LaCo2Al3 [Cmcm] was studied in r2SCAN, where its mean atomic volume equals 17.0 Å³/atom.
Within PBE, K2PtP2 [Cmcm] is found to have a density of 4.08 g/cm³ and a cohesive energy per atom of 3.40 eV per atom.